rev-vdW-DF2 predicts that the reaction Rh(acac)(cod)* → Rh(CH3C(O)CHC(CH2)O)(cod)* + H* on Rh(211) precovered with 1.1 acac per nm² (1.78 nm² cell, acac: acetylacetonate, cod: 1,5-cyclooctadiene) has a C-H distance in the transition state (breaking bond) of 1.42 Å, a magnitude of the transition state's imaginary frequency (rigid slab) of 777 cm-1, a net Bader charge on the adsorbate in the transition state of -0.45 e and a zero-point correction to the forward barrier of -0.14 eV.